Computed values

Formula & Case & Method & Remark & ΔG of the product complex vs. separated reactants (25 °C) [kJ/mol] \\
\hline
the aqueous cleavage of the P-O bond of PO(OH)2-OSi(OH)3 (a cluster model of phosphosilicate glass) by HF with H3O⁺ & 3 further explicit waters, etchant at 1 mol/L, its parts already together, associative path & ωB97M-V/SMD//B3LYP-D4 & this method missed its lab check & 3.8 \\
SiF$_3$-NH$_2$ + H$_3$PO$_4$ reaction in water (Si–N bond breaking, silicon nitride cluster model) & 3 additional explicit water molecules, 1 M etchant, associative mechanism & ωB97M-V/SMD//B3LYP-D4 & this method missed its lab check & -73.0 \\
Si-Si bond cleavage by aqueous OH⁻ at SiH$_2$-SiH$_2$ in the SiH$_2$(SiH$_2$)$_5$ ring cluster model of amorphous silicon & 3 additional explicit water molecules, 1 M etchant, associative mechanism & ωB97M-V/SMD//B3LYP-D4 & this method missed its lab check & -59.2 \\
aqueous cleavage of the Si-Si bond of SiH(OH)-SiH2 in the ring SiH(OH)(SiH2)4 (a cluster model of amorphous silicon) by F⁻ & 3 additional explicit water molecules, 1 M etchant, associative mechanism & PBE0-D3(BJ)/SMD//B3LYP-D4 & this method missed its lab check & -46.4 \\
H$_3$PO$_4$-aided aqueous reaction of water with the SiO$_2$ model cluster SiF$_3$-OSiH$_3$ that breaks the Si–O bond & 3 additional explicit water molecules, 1 M etchant, associative mechanism & LC-ωPBE-D3(BJ)/SMD//B3LYP-D4 & this method missed its lab check & 28.3 \\
Ge-Si bond breaking by OH⁻(aq) in SiGe modeled as a GeH$_2$(OH)-SiH$_3$ cluster & 3 additional explicit water molecules, 1 M etchant, associative mechanism & DLPNO-CCSD(T)/CBS//B3LYP-D4 plus ωB97M-V/SMD solvation & this method missed its lab check & -3.8 \\
the aqueous cleavage of the Si-Si bond of Si(SiH3)(OH)2-SiH3 (a cluster model of silicon) by NH2O⁻ & 3 further explicit waters, etchant at 1 mol/L, associative path & r2SCAN-D4/SMD//B3LYP-D4 & this method missed its lab check & -113.2 \\
cleavage by aqueous HF$_2$⁻ of the Si–O bond in the PSG cluster model SiF$_3$-OPO(OH)$_2$ & 3 additional explicit water molecules, 1 M etchant, associative mechanism & r2SCAN-D4/SMD//B3LYP-D4 & this method missed its lab check & -110.9 \\
the aqueous cleavage of the Al-O bond of AlF2(H2O)-OAl(OH)2(H2O) (a cluster model of Al2O3) by HF2⁻ & 3 further explicit waters, etchant at 1 mol/L, a path on which the metal first binds the new group & r2SCAN-D4/SMD//B3LYP-D4 & this method missed its lab check; includes the metal's uptake of water; the metal may hold too few waters; forms with a further bridge, which can be much lower, were left out & -62.7 \\
the aqueous cleavage of the V-O bond of VO(OH)2-OVO(OH)2 (a cluster model of V2O5) by HF2⁻ & 3 further explicit waters, etchant at 1 mol/L, a path on which the metal first binds the new group & PBE0-D3(BJ)/SMD//B3LYP-D4 & this method missed its lab check; includes the metal's uptake of water; the metal may hold too few waters; forms with a further bridge, which can be much lower, were left out & -5.5 \\
acid hydrolysis of the Ge–O bond in the GeO$_2$ cluster model GeCl(OH)$_2$-OGeH$_3$ by aqueous H$_3$O⁺ & 3 additional explicit water molecules, 1 M etchant, associative mechanism & ωB97M-V/C-PCM//B3LYP-D4 & this method missed its lab check & 42.9 \\
Ge-O bond breaking by H$_2$O$_2$(aq), without O-O scission, in GeO$_2$ modeled as a GeCl$_3$-OGeH$_3$ cluster & 3 additional explicit water molecules, 1 M etchant, associative mechanism & ωB97M-V/SMD//B3LYP-D4 & this method missed its lab check & 39.6 \\
aqueous-phase attack of the OH⁻ ion that cleaves the Si–N bond of Si(OH)$_3$-NH$_2$ (a cluster representing silicon nitride) & 1 further explicit water, etchant at 1 mol/L, associative path & ωB97M-V/SMD//B3LYP-D4 & this method missed its lab check; with so few waters the separated reactants lie too high, so the etchant seems too reactive & -64.4 \\
acid hydrolysis of the Si–C bond in the SiCN cluster model Si(NH$_2$)$_3$-CH$_2$SiH$_3$ by aqueous H$_3$O⁺ & 3 additional explicit water molecules, 1 M etchant, associative mechanism & ωB97M-V/C-PCM//B3LYP-D4 & this method missed its lab check & -165.7 \\
aqueous-phase Ge–H bond breaking by F⁻ attack on a Ge(GeH$_3$)$_2$F–H cluster representing germanium & 3 additional explicit water molecules, 1 M etchant, associative mechanism & LC-ωPBE-D3(BJ)/SMD//B3LYP-D4 & this method missed its lab check; a structure keeps a stray imaginary mode & 18.7 \\
H$_3$PO$_4$-mediated Ga–As bond scission in the GaAs model cluster Ga(OH)$_2$(H$_2$O)-AsH$_2$ in water & 6 additional explicit water molecules, 1 M etchant, pathway in which the metal first binds the incoming group & ωB97M-V/SMD//B3LYP-D4 & this method missed its lab check; a structure keeps a stray imaginary mode; includes the metal's uptake of water; the metal may hold too few waters & -30.5 \\
HF-mediated Si–Ge bond scission in the SiGe model cluster SiH(GeH$_3$)F-GeH$_3$ in water & 3 additional explicit water molecules, 1 M etchant, associative mechanism & ωB97M-V/C-PCM//B3LYP-D4 & this method missed its lab check & -65.3 \\
the aqueous cleavage of the Si-C bond of SiF3-CH3 (a cluster model of a low-k organosilicate) by water & 4 further explicit waters, in pure water, associative path & r2SCAN-D4/SMD//B3LYP-D4 & this method missed its lab check & -70.2 \\
Ge–Si bond cleavage in Ge(SiH$_3$)(OH)$_2$-SiH$_3$ (a cluster model of SiGe) by aqueous F⁻ in the presence of NH$_4$⁺ & microsolvated by 3 additional H2O, c(preassociated etchant) = 1 mol/L, associative path & ωB97M-V/C-PCM//B3LYP-D4 & this method missed its lab check & -7.1 \\
H$_3$O⁺-mediated Si–N hydrolysis in the SiN_x cluster model Si(NH$_2$)$_2$F-NHSiH$_3$ in aqueous acid & 4 additional explicit water molecules, 1 M etchant, associative mechanism & ωB97M-V/SMD//B3LYP-D4 & this method missed its lab check & -103.4 \\
aqueous reaction Si(NH$_2$)$_2$(OH)-NH$_2$ + F⁻ (Si–N cleavage, SiN_x cluster model) & 3 additional explicit water molecules, 1 M etchant, associative mechanism & ωB97M-V/SMD//B3LYP-D4 & this method missed its lab check & -3.3 \\
aqueous Si-N bond scission in SiF$_3$-NH$_2$ (a cluster representing silicon nitride) by HF in the presence of H$_3$O⁺ & microsolvated by 3 additional H2O, c(preassociated etchant) = 1 mol/L, associative path & r2SCAN-D4/SMD//B3LYP-D4 & this method missed its lab check & -99.9 \\
the aqueous cleavage of the Si-N bond of Si(CH3)2(NH2)-NHSiH3 (a cluster model of SiCN) by water (helped by H3PO4) & 3 further explicit waters, etchant at 1 mol/L, associative path & ωB97M-V/C-PCM//B3LYP-D4 & this method missed its lab check & -23.8 \\
aqueous cleavage of the Hf-O bond of Hf(OH)3-OTi(OH)3 (a cluster model of doped or mixed HfO2) by F⁻ & 3 additional explicit water molecules, 1 M etchant, pathway in which the metal first binds the incoming group & ωB97M-V/C-PCM//B3LYP-D4 & this method missed its lab check; includes the metal's uptake of water; the metal may hold too few waters; forms with a further bridge, which can be much lower, were left out & -84.0 \\
Si-Ge bond breaking by HF$_2$⁻(aq) in SiGe modeled as a Si(GeH$_3$)(OH)$_2$-GeH$_3$ cluster & no further explicit waters, etchant at 1 mol/L, associative path & DLPNO-CCSD(T)/CBS//B3LYP-D4 plus ωB97M-V/SMD solvation & this method missed its lab check; with so few waters the separated reactants lie too high, so the etchant seems too reactive & -90.5 \\
breaking of the silicon-silicon bond in Si(OH)$_3$-SiH$_3$ (a molecular model of silicon) by the OH⁻ ion in water & 3 additional explicit water molecules, 1 M etchant, associative mechanism & ωB97M-V/C-PCM//B3LYP-D4 & this method missed its lab check & -121.2 \\
NH$_3$-assisted SiF$_3$-N(SiH$_3$)$_2$ + H2O reaction (aqueous Si–N cleavage, silicon nitride cluster model) & 3 additional explicit water molecules, 1 M etchant, associative mechanism & r2SCAN-D4/SMD//B3LYP-D4 & this method missed its lab check & -69.3 \\
aqueous Si-N bond scission in Si(NH$_2$)(OH)$_2$-N(SiH$_3$)$_2$ (a cluster representing silicon nitride) by HF in the presence of H$_3$O⁺ & microsolvated by 3 additional H2O, c(preassociated etchant) = 1 mol/L, associative path & LC-ωPBE-D3(BJ)/SMD//B3LYP-D4 & this method missed its lab check & -77.0 \\
aqueous cleavage of the Si-O bond of Si(OH)3-OCH3 (a cluster model of deposited SiO2) by HF & 3 additional explicit water molecules, 1 M etchant, associative mechanism & ωB97M-V/C-PCM//B3LYP-D4 & this method missed its lab check & -6.0 \\
aqueous cleavage of the In-O bond of In(OH)2(H2O)-OZn(OH)(H2O)2 (a cluster model of an oxide of In, Ga, Zn or Sn, such as IGZO or ITO) by HF & 3 additional explicit water molecules, 1 M etchant, pathway in which the metal first binds the incoming group & LC-ωPBE-D3(BJ)/SMD//B3LYP-D4 & this method missed its lab check; includes the metal's uptake of water; the metal may hold too few waters; forms with a further bridge, which can be much lower, were left out & -14.8 \\
aqueous cleavage of the Si-N bond of Si(SiH3)(NH2)2-NHSiH3 (a cluster model of silicon-rich nitride) by H3PO4 & 3 additional explicit water molecules, 1 M etchant, associative mechanism & r2SCAN-D4/SMD//B3LYP-D4 & this method missed its lab check & -43.0 \\
Ge–Si oxidation by H$_2$O$_2$(aq) in SiGe modeled as the GeH(SiH$_3$)(OH)-SiH$_3$ cluster & stepwise oxidation mechanism, 3 additional explicit waters, etchant concentration 1 mol/L & LC-ωPBE-D3(BJ)/SMD//B3LYP-D4 & this method missed its lab check & -423.5 \\